Simulation summary

At the optB86b-vdW level, CaCu5-type LaNi5 [P6/mmm] shows an elastic constant C33 of 276 GPa, an elastic constant C44 of 65.4 GPa and an elastic constant C66 of 50.2 GPa. Measurements on it find a C33 of 230 GPa (hexagonal) and a C44 of 59.9 GPa (hexagonal).
According to rVV10, Ca₃Fe₂O₁₂Si₃ [Ia3̄d] has an elastic constant C33 of 253 GPa, an elastic constant C44 of 72.7 GPa and an elastic constant C66 of 72.7 GPa. Experiment gives it a C44 of 85 GPa (andradite, garnet, single crystal, 298 K, 96 mol% andradite).